Calculated properties

Co3Ni4Pt (P2/m)
functional: HSE06 hybrid DFT
net magnetic moment μ: 1.18 μ_B/atom

oxygen (P4$_1$2$_1$2, no. 92)
functional: rVV10+SOC
net magnetic moment μ: 1.00 μ_B/atom

C5H10N2NiO8 (P-1)
functional: DD-RSH-CAM
net magnetic moment μ: 0.08 μ_B/atom

Ni$_5$Pt$_3$ (R3m, no. 160), spins ferromagnetic
functional: GGA-PBEsol
net magnetic moment μ: 0.51 μ_B/atom

PtCo$_4$V$_2$GeSi$_4$ (I4mm, no. 107), at 10 GPa
functional: GGA-PBEsol
net magnetic moment μ: 0.00 μ_B/atom

plutonium (Fm$\bar{3}$m, no. 225)
functional: r2SCAN meta-GGA
remark: not the ground state
net magnetic moment μ: 6.14 μ_B/atom

Li$_2$CoMn (P4/mmm, no. 123)
functional: r2SCAN meta-GGA
net magnetic moment μ: 1.38 μ_B/atom

CoScBaO$_6$ (P312, no. 149), on the lattice of BaScIrO6
functional: BEEF-vdW
net magnetic moment μ: 0.44 μ_B/atom